Calculated properties

(101) face of alpha-cristobalite SiO$_2$ with 2.4 O-bound trimethylsilyl groups and 2.4 OH groups per square nanometre, surface C atom (bonded to 3 H, and to C of the adsorbate; 0.6 Å below the adsorbate-free surface's top heavy atom) beside reacted CO2 (turned into C2H3O2 (with CH3 from the slab, on Si)), coverage 0.61 per nm² / PBEsol ΔSCF on r2SCAN+rVV10 geometries (remark: its lab check passed, but had no case like this; one of several forms of this termination; other products may be lower) / core-level C 1s binding energy (from the vacuum level of the adsorbate-free surface, calibrated to one measured line) 290.04 eV